Relaxed structures from a DFT study of a recoiling Si atom in Si2N2O; sinoite structure, axes c < b < a, bonded to 3 N and 1 O, 200-atom cell at 0 K, away from that neighbour, 68° from pointing at a bonded neighbour, 81° from the c axis, on a line that passes 1.6 Å from the N atom 0.7 Å ahead

They can include metastable forms, forms that only their symmetry keeps from distorting, and reference structures, such as a clean host or a free molecule. Many lattices were held, and may come from another functional. Learned potentials proposed many of the starting structures, and made any amorphous part.

A supercell after a recoil (80 N, 40 O and 80 Si atoms), relaxed in r2SCAN:
200
Lattice="8.8825 -5.4931 9.7056 -13.3237 2.7465 4.8528 0 -10.9861 -9.7056" pbc="T T T"
O 0.127 -9.72 -7.488
Si -1.444 -9.978 -7.228
N 2.055 -10.291 -5.574
N -2.673 -7.259 -5.565
N -1.599 -10.442 -5.55
O -4.512 -9.321 -5.071
O 0.055 -6.704 -5.135
Si 1.807 -11.859 -4.904
Si -6.205 -9.102 -4.88
Si -1.466 -6.197 -4.851
Si -3.642 -8.135 -4.491
Si -1.928 -10.242 -3.95
N -2.455 -8.804 -3.365
N 2.046 -11.674 -3.201
N -6.344 -8.888 -3.163
N 2.707 -8.879 -3.197
N -6.775 -6.096 -3.183
N -11.318 -8.944 -3.098
O -4.252 -7.256 -3.058
N -10.672 -6.159 -3.13
N -1.806 -6.138 -3.148
N -1.684 -11.541 -2.914
O -8.778 -9.644 -2.666
O 0.07 -4.285 -2.75
O 4.555 -12.499 -2.594
Si 1.881 -10.129 -2.451
O 0.229 -9.771 -2.502
Si -5.99 -7.422 -2.457
Si 2.999 -12.921 -2.427
Si -7.251 -10.193 -2.408
Si -11.61 -7.4 -2.407
Si -2.626 -7.398 -2.369
Si -7.171 -4.596 -2.415
Si -1.463 -4.601 -2.4
Si -0.744 -10.752 -1.693
N 2.529 -13.06 -0.77
N 2.18 -10.288 -0.774
N -6.15 -7.466 -0.753
N 2.6 -7.521 -0.759
N -6.827 -4.757 -0.752
N 6.499 -13.009 -0.699
N -2.453 -7.543 -0.711
N -10.707 -4.787 -0.737
N -1.814 -4.811 -0.729
N 1.8 -4.762 -0.702
N -2.373 -2.038 -0.664
O 0.013 -11.848 -0.571
N -6.948 -10.183 -0.647
N -1.816 -10.291 -0.494
O -8.72 -6.646 -0.294
O -4.337 -3.893 -0.297
O 4.526 -14.812 -0.2
O -4.362 -9.422 -0.234
O 4.598 -9.313 -0.224
O 0.067 -6.782 -0.228
O 0.135 -1.177 -0.168
Si 2.927 -14.563 0.044
Si 1.742 -11.758 -0.033
Si -5.936 -9.021 0.032
Si 3.038 -8.991 0.014
Si -10.281 -6.292 -0.018
Si -7.156 -6.255 0.012
Si 1.629 -6.296 0.001
Si -11.679 -3.564 0.011
Si -2.78 -3.584 0.003
Si -5.908 -3.514 0.014
Si 6.09 -14.505 0.054
Si -2.831 -9.044 0.09
Si -1.449 -6.309 0.051
Si -1.406 -0.837 0.101
Si -1.651 -11.856 0.217
N 2.515 -14.393 1.675
N -6.826 -11.631 1.736
N 1.907 -11.649 1.654
N 7.017 -11.598 1.728
N -6.253 -8.856 1.722
N 2.608 -8.893 1.669
N -1.808 -6.172 1.718
N 2.01 -6.169 1.679
N -6.828 -6.116 1.69
N -2.435 -3.476 1.679
N -11.334 -3.427 1.688
N -6.264 -3.373 1.657
N 2.691 -3.434 1.657
N -10.779 -0.685 1.688
N -6.855 -0.66 1.694
N 6.424 -14.337 1.765
N -2.466 -8.906 1.756
O -4.348 -1.473 1.797
N -1.795 -11.715 1.858
N -1.677 -0.728 1.948
O 4.437 -12.514 2.054
O 4.567 -7.052 2.14
O 0.066 -9.748 2.187
O -4.327 -6.995 2.217
O -8.752 -4.282 2.166
O 0.127 -4.265 2.167
O -4.333 -12.508 2.331
Si 2.879 -12.909 2.418
Si 5.987 -12.77 2.427
Si 1.644 -10.096 2.421
Si 3.006 -7.363 2.413
Si -10.308 -4.589 2.438
Si 1.721 -4.623 2.401
Si -2.987 -2.026 2.379
Si -7.185 -10.112 2.462
Si -1.483 -10.115 2.508
Si -2.778 -7.369 2.498
Si -5.905 -7.339 2.468
Si -1.421 -4.655 2.46
Si -7.17 -4.573 2.46
Si -11.699 -1.902 2.465
Si -5.883 -1.856 2.483
Si -7.327 0.801 2.5
Si -2.793 -12.96 2.571
Si -1.169 -1.116 3.795
N -2.459 -2.158 4.019
N 2.675 -12.932 4.13
N 2.034 -10.225 4.087
N -6.26 -7.494 4.143
N 2.67 -7.511 4.095
N -1.729 -4.79 4.143
N 2.056 -4.781 4.093
N -6.782 -4.726 4.12
N -5.675 -2.064 4.07
N 2.779 -2.08 4.119
N -10.673 0.664 4.137
N -7.179 0.862 4.104
N -2.38 -13.069 4.216
N -1.846 -10.284 4.166
N 7.141 -10.158 4.153
N -2.386 -7.526 4.157
N 6.431 -7.448 4.154
O -8.896 -1.519 4.238
O 0.269 -1.396 4.39
O 0.13 -12.076 4.628
O 4.574 -9.422 4.604
O 0.144 -6.692 4.614
O -4.343 -9.354 4.681
O 4.623 -4.021 4.671
Si 1.702 -11.73 4.85
Si 3.011 -9.018 4.844
Si 1.71 -6.294 4.842
O -4.244 -4.184 4.843
Si -10.209 -0.942 4.787
Si -1.444 -11.802 4.903
Si -5.914 -8.998 4.9
Si -2.769 -9.032 4.91
Si 6.118 -8.965 4.882
Si -1.408 -6.309 4.897
Si -7.152 -6.205 4.885
Si -2.748 -3.638 4.929
Si 3.071 -3.61 4.854
Si -5.772 -3.477 4.872
Si -11.588 1.858 4.92
N 2.65 -8.872 6.521
N 2.067 -6.147 6.514
N 2.658 -3.429 6.527
N -2.375 -8.892 6.567
N 6.445 -8.875 6.584
N -6.816 -6.098 6.569
N -1.792 -6.137 6.567
N 7.088 -6.139 6.613
N -6.172 -3.384 6.578
N -2.287 -3.345 6.571
N -6.936 -0.68 6.76
O 0.134 -9.782 7.032
O -4.312 -7.069 7
O -4.269 -1.474 7.014
O 4.567 -6.99 7.103
O 0.148 -4.284 7.072
Si -1.432 -10.122 7.303
Si -2.748 -7.374 7.306
Si 2.993 -7.363 7.297
Si -5.886 -7.317 7.305
Si 1.715 -4.656 7.291
Si -7.168 -4.551 7.291
Si -1.414 -4.63 7.338
Si -2.768 -1.894 7.336
Si -5.916 -1.808 7.27
Si -10.266 0.807 7.263
Si 6.127 -7.352 7.35
N 2.594 -7.524 8.947
N -2.432 -7.541 8.981
N -1.82 -4.792 8.996
N 2.058 -4.813 8.956
N -2.436 -2.076 9.045
N -6.102 -1.991 9.043
N 7.048 -4.801 9.097
O 0.091 -6.656 9.451
O -4.346 -4 9.521
Si -7.145 -0.792 9.703
Si -1.468 -6.319 9.751
Si 1.664 -6.308 9.753
Si -2.8 -3.627 9.791
Si -5.888 -3.511 9.761
N -2.454 -3.441 11.462
O 0.033 -4.348 11.661
Si -1.456 -4.702 12.174
Si -5.915 -1.879 12.223
